r2SCAN predicts that ordered Hf0.25Zr0.75Mo2 in R3m has an elastic constant (C11) of 287 GPa, an elastic constant (C12) of 157 GPa, an elastic constant (C13) of 152 GPa, an elastic constant (C33) of 292 GPa, an elastic constant (C44) of 60.2 GPa and an elastic constant (C14) of -6.7 GPa.